DFT results

r²SCAN+rVV10 gives MgO(100) (Fm-3m)/InSb(100) (F-43m) a work of separation per unit area of 0.451 J m⁻², a shortest nearest-neighbor distance across the interface of 2.35 angstrom and an interface dipole potential step ΔV of -1.38 eV.
r²SCAN+rVV10 with HSE06 band edges predicts that a TlCl(100) (Pm-3m)/KSmS2(10-14) (R-3m) heterostructure (remark: 4f levels left out) has a valence-band offset (TlCl minus KSmS2) of 0.0990 eV and a conduction-band offset (TlCl minus KSmS2) of -0.726 eV.
DFT-r2SCAN gives the (110) surface of TmNi2RuBe2 in Cmmm (no spin) a surface energy per unit area of 2.3 J m⁻².
r²SCAN+rVV10 with HSE06 band edges predicts that the Rh(001)/SrHfO3(001) (orthorhombic perovskite structure) interface has a Schottky barrier Φn of 2.34 eV.
r²SCAN with HSE06 band edges predicts that an Yb3Ge5 contact on CdSe(0001) (remark: this method failed a lab check: a barrier's change between two contacts on one III–V crystal; this method failed a lab check: a barrier's change between two nitrides or other such compounds on Si or Ge) has a Schottky barrier Φn of -0.561 eV and a Schottky barrier Φp of 1.98 eV.
r²SCAN+rVV10 predicts that the Ta(110)/Al-terminated Ti3AlC2(0001) (312 MAX structure) interface has an interface separation energy of 4.11 J m⁻², a metal–substrate work of adhesion Wa (not exceeding 2σ_metal) of 4.11 J m⁻², a wetting angle θ of 64.1 deg and an equilibrium interface separation deq of 2.28 angstrom.
r²SCAN+rVV10 predicts that Ga7 Hg4 In1 O16 in C2/m, no. 12 has a mean atomic volume of 12 A^3/atom.
r²SCAN with HSE06 band edges predicts that an Os contact on Si(100) (remark: this method failed a lab check: a barrier's change between two nitrides or other such compounds on Si or Ge) has a Schottky barrier Φn of 0.526 eV and a Schottky barrier Φp of 0.593 eV. In the lab, Os on Si shows a Schottky barrier for electrons of 0.7 eV (300 K, n-type; average where reported values spread).
r²SCAN+rVV10 with HSE06 band edges gives a Nd2O2Te(103) (I4/mmm)/InP(110) (F-43m) heterostructure (remark: 4f levels left out) a valence-band offset (Nd2O2Te minus InP) of 0.236 eV and a conduction-band offset (Nd2O2Te minus InP) of 1.03 eV.
r²SCAN+rVV10 gives Cu(100) (Fm-3m)/NbP(103) (I41md), fit 3 a work of separation per unit area of 2.82 J m⁻², a shortest nearest-neighbor distance across the interface of 2.21 angstrom and a Φ(Cu) − Φ(NbP) of -0.420 eV.
DFT-r2SCAN predicts that C3 Hf4 N1 in R-3m, no. 166 has a mean atomic volume of 12 A^3/atom.
r²SCAN+rVV10 with HSE06 band edges predicts that the Al(100) (Fm-3m)/B6O(10-11) (R-3m) contact (remark: this method failed a lab check: a barrier's change between two metals on one substrate) has a Schottky barrier Φn of 0.865 eV and a Schottky barrier Φp of 1.94 eV.
HSE06 + spin-orbit coupling gives the junction between Al0.375In0.625P and Zn0.75Mg0.25Se0.875Te0.125, coherently strained to (110)-oriented In0.25Ga0.75As (remark: this method failed a lab check: barrier for electrons) a conduction-band offset (Zn0.75Mg0.25Se0.875Te0.125 minus Al0.375In0.625P) of -0.176 eV.
r²SCAN+rVV10 predicts that monolayer WSSe (Se side down) on TiTe2 has an unrelaxed work of separation W_sep of 0.276 J m⁻², an interfacial separation d_int of 3.65 angstrom, a WF of the contact of 5.03 eV and a ΔE_vac on adding the sheet of 0.595 eV.
r²SCAN+rVV10 with HSE06 band edges predicts that the Ti5Si4(001) (P41212)/Rb2S(111) (Fm-3m) contact (remark: this method failed a lab check: a barrier's change between two metals on one substrate) has a Schottky barrier Φn of 0.314 eV and a Schottky barrier Φp of 2.65 eV.
r²SCAN+rVV10 with HSE06 band edges predicts that a La2O3(0001) (P-3m1)/Ho2O2Se(0001) (P-3m1) heterostructure (remark: 4f levels left out) has a valence-band offset (La2O3 minus Ho2O2Se) of -2.58 eV and a conduction-band offset (La2O3 minus Ho2O2Se) of -0.271 eV.